compound	symmetry	system	theory	remark	result
ZrIrPtZn	I-4m2	Hf substituting for Zr, 1 in 8	PBEsol	-	substitution energy -0.2 eV
ureyite (NaCrSi₂O₆)	-	neutral sodium monovacancy, simulation box of 40 atoms	r²SCAN	-	cell spin magnetic moment 11 Bohr magnetons; maximum local spin moment 2.487 Bohr magnetons
RhPt₄(0001) surface	R3̄m	11.2 Å thick	r²SCAN	-	specific surface energy 1.6 J/m^2
Cr₅Al(010) surface	Cmmm	12.1 Å thick	PBEsol	doubtful	average nearest-neighbor distance 2.426 Å; distance between the top and bottom atomic planes of the slab 10.41 Å; separation of the closest pair of atoms 2.338 Å
InAu₂Sb(112̄0) surface	R3̄m	4.2 Å thick	r²SCAN	-	average nearest-neighbor distance 2.750 Å; distance between the top and bottom atomic planes of the slab 3.854 Å; separation of the closest pair of atoms 2.722 Å
Sc₂Sb₂Se₃Te₃	Cm	-	rVV10	-	directionally averaged hole effective mass (harmonic mean) 0.280 mₑ; polycrystalline shear modulus in the Voigt-Reuss-Hill approximation 20.32 GPa; isotropic Young's modulus in the Voigt–Reuss–Hill (VRH) scheme 51.33 GPa; ν_VRH 0.263
LaPdSi	P2₁3	-	r²SCAN+SOC	-	formation enthalpy -1.0 eV per atom
NbMo₃S₄Se₄	P6̄m2	-	HSE06+D3(BJ)	-	C33 86.97 GPa; C44 26.54 GPa; ν_VRH 0.214
LiAgAl₂Sn₂Se₈	Imm2	-	r²SCAN	-	conduction-band effective mass 0.18 mₑ
Ag3Pd2Sn	C2	-	TM	-	calculated VBM–CBM gap 0.0 eV
InSnBi	P3m1	-	PBEsol	-	cell volume per atom 29 A^3/atom
Hf₂In₄Ga	P4/mbm	-	PET-OMAD-S (machine-learned potential)	-	C44 52.35 GPa; ν_VRH 0.250; longitudinal wave velocity of the polycrystalline aggregate 3.882 km s⁻¹; polycrystalline transverse sound velocity 2.240 km s⁻¹; θD from elastic constants 265.2 K
V₆IrAu	Pm3̄	neutral boron interstitial, 32-atom simulation cell, with respect to the elemental phases	HSE06	doubtful: it includes the strain energy of another functional's geometry	ΔEf 1.5 eV
ZnCr2SnO6	R3	N substituting for O (site 2 of 2), 1 in 24	HSE06	-	calculated occupied-unoccupied gap 1.744 eV; cell spin magnetic moment 23 Bohr magnetons; maximum local spin moment 2.893 Bohr magnetons
B1 InAs	-	silicon on the arsenic site, doped with 6.25% silicon	r²SCAN	-	lattice parameter along the a axis 5.682 Å; per-atom volume change ΔV/V0 0.005 %
SrCaZnP₂	Cmc2₁	-	MACE-MPA-0+D3(BJ) (machine-learned potential)	-	formation enthalpy -1.0 eV per atom
rutile GeO₂	P4₂/mnm	ruthenium on the germanium site, substitution level 1/8	HSE06	-	lattice parameter along the a axis 4.419 Å; unit-cell edge length c 2.897 Å; doped-site bond distance d_avg, averaged over the 6 nearest neighbours 1.951 Å; per-atom volume change ΔV/V0 1.716 %
Y₃InN₂	P6₃/mmc	lutetium on the yttrium site (3-fold site), substitution level 1/18	PET-MAD-S 1.6 (machine-learned potential)	-	substitution energy 0.0 eV
Ag₂MoBr₆	R3̄	2D form, 1-layer	HSE06	doubtful: it includes the strain energy of another functional's geometry	formation enthalpy -0.6 eV per atom
ZrIrAs	Imm2	(100) surface, 6.2 Å film	mBEEF	doubtful: it includes the strain energy of another functional's geometry	specific surface energy 1.8 J/m^2
BiSbTe3	R3m	sheet, 1 layer	PET-OMat-S+D3(BJ) (machine-learned potential)	-	cleavage energy 0.4 J/m^2
Y5Cu4Ga	P4/mmm	-	r²SCAN	-	formation enthalpy -0.3 eV per atom
Zr₃NbO	R3̄m	-	PBEsol	-	DOS near EF (about ±0.4 eV) 0.866 states/eV per atom
Ti₃Al	P6₃/mmc	copper on the aluminum site, substitution level 1/12	r²SCAN	-	lattice parameter along the a axis 5.734 Å; unit-cell edge length c 4.645 Å; doped-site bond distance d_avg, averaged over the 12 nearest neighbours 2.836 Å; per-atom volume change ΔV/V0 -0.219 %
Nb₂Mn₃Al	P6₃/mmc	hafnium on the niobium site, substitution level 1/12	PBEsol	-	lattice parameter along the a axis 4.824 Å; unit-cell edge length c 7.984 Å; doped-site bond distance d_avg, averaged over the 16 nearest neighbours 2.884 Å; per-atom volume change ΔV/V0 0.467 %
Ta₂S₃	P6₃22	niobium on the tantalum site (site 1 of 3), substitution level 1/24	r²SCAN+SOC	-	DOS near EF (about ±0.4 eV) 0.440 states/eV per atom
Cs₂PbCrCl₆	I4/m	antimony on the lead site, substitution level 1/4	PBEsol	-	DOS near EF (about ±0.4 eV) 0.168 states/eV per atom; spin polarisation near the Fermi level 97.69 %; cell spin magnetic moment 17 Bohr magnetons; maximum local spin moment 3.545 Bohr magnetons
Be₂Hg₈Se₆Te₃S	C2	-	r²SCAN	-	alloy formation enthalpy from the Imm2 parent compounds BeHg₄Se₃Te₂ and BeHg₄Se₃S₂ 8.763 meV atom⁻¹
enargite-type Cu₃SbS₄	-	sodium on the antimony site, substitution level 1/4	HSE06	doubtful: it includes the strain energy of another functional's geometry	substitution energy 2.1 eV
Ti₅In₆(001) surface	Immm	13.2 Å thick	HSE06	-	calculated VBM–CBM gap 0.0 eV
Ca₂Pd₂Au₃	C2/m	-	vdW-DF3-opt1	-	DOS near EF (about ±0.2 eV) 0.342 states/eV per atom
Nb10Ge7	P-31m	(11-20) surface, 7.8 Å film	HSE12s	-	workfunction 4.1 eV